[r²SCAN+rVV10] film of CdAs₂(100) on CsS(101): work of separation = 0.559 J m⁻², shortest nearest-neighbor distance across the interface = 2.52 Å, interface dipole = 2.26 eV
[r²SCAN+rVV10] film of β-MoTe₂(001) on LaMg(110): work of separation = 1.43 J m⁻², shortest nearest-neighbor distance across the interface = 2.99 Å, junction contact potential = 1.31 eV
[r²SCAN+rVV10 with HSE06 band edges] ErMg(110) contact on ZrCoBi(110) (remark: this method failed a lab check: a barrier's change between two metals on one substrate; 4f levels left out): n-type Schottky barrier = 0.531 eV, p-type Schottky barrier = 0.764 eV
[HSE06 + spin-orbit coupling] Cd₀.₄₃₇₅Mg₀.₅₆₂₅S₀.₅Se₀.₅/Al₀.₀₆₂₅In₀.₉₃₇₅P heterostructure on a (110) Cd₀.₆₂₅Mg₀.₃₇₅S substrate: valence band offset ΔE_v (positive if lower in Al0.0625In0.9375P) = -1.17 eV, calculated bandgap of Cd₀.₄₃₇₅Mg₀.₅₆₂₅S₀.₅Se₀.₅ = 2.75 eV, calculated bandgap of Al0.0625In0.9375P = 1.56 eV
[r²SCAN+rVV10 with HSE06 band edges] ZrB₂(101̄1) contact on TaRuSb(110) (remark: this method failed a lab check: a barrier's change between two metals on one substrate): n-type Schottky barrier = 0.749 eV, p-type Schottky barrier = 0.498 eV
[r²SCAN+rVV10] film of Ni₃Sn₄(001) on Cu₂ZnGeTe₄(001) (remark: this method failed a lab check: work of separation): work of separation = 1.32 J m⁻²
[r²SCAN+rVV10] film of FeNi₃(100) on RbAlF₄(001) (remark: this method failed a lab check: work of separation): work of separation = 0.184 J m⁻²
[r²SCAN+rVV10] C2/m Hf2Te(001) on P42/ncm AuI(001): shortest nearest-neighbor distance across the interface = 2.80 Å, interface dipole = -0.998 eV